We ran r²SCAN+rVV10 on CsLiRuCl6 (P312) and found that its net moment is 0.22 μB per atom.
We ran r²SCAN+rVV10 on rhombohedral CaReBr₆ (R3̄, rhombohedral) and found that its net moment is 0.00 μB per atom.
We ran DFT-r2SCAN on tetragonal Hf₂Co₂Pt₂ZnAl (P4̄m2, tetragonal) and found that its net moment is 0.00 μB per atom.
We ran DFT-r2SCAN on FePd6Cu5 (Cmmm) and found that its net moment is 0.37 μB per atom.